RuIrNi4Al2C (P4/mmm) (uniaxial [110] strain of +1.2%) was studied in r²SCAN, where its mean atomic volume equals 11.7 A^3/atom. HfMo4N4 (I4/m) was studied in PET-OMat-S (machine-learned potential), where its mean atomic volume equals 11.1 A^3/atom.